First-principles data

[harmonic transition-state theory on RPBE//rev-vdW-DF2] CHCHCCH(O)CH2CH2CCH(a) → CHCHCCH(O)CH2CH2CC(a) + H(a) on the Rh(100) facet: decadic logarithm of the forward rate coefficient in s⁻¹ at 200 °C = 7.0, decadic logarithm of the forward rate coefficient in s⁻¹ at 300 °C = 8.2, decadic logarithm of the forward rate coefficient in s⁻¹ at 400 °C = 9.0, log10 of the reverse rate coefficient in s⁻¹ per surface site at 300 °C, for unit coverages of the reacting species = 6.5
[harmonic transition-state theory on rev-vdW-DF2] the reaction IrCl3* → IrCl2* + Cl* on Ir(111) precovered with 15.5 Zn per nm², 1.03 nm² cell (remark: this method missed its lab check on clean surfaces' barriers; it may split as it lands; may be too fast, as any rise to the separated fragments isn't counted): decadic logarithm of the forward rate coefficient in s⁻¹ at 200 °C = 11.1, decadic logarithm of the forward rate coefficient in s⁻¹ at 300 °C = 11.4, decadic logarithm of the forward rate coefficient in s⁻¹ at 400 °C = 11.6